First-principles data

At the PBEsol level, a (0 1 0)-oriented orthorhombic CuGe<sub>2</sub>As<sub>3</sub> surface (Imm2, #44) (17.7 Å thick film) shows a calculated band gap E<sub>g</sub> of 0.0 eV.
According to HSE06, monoclinic Ga<sub>4</sub>Al<sub>3</sub>InAs<sub>6</sub>Sb<sub>2</sub> (Cm, #8) has a calculated band gap E<sub>g</sub> of 1.0 eV.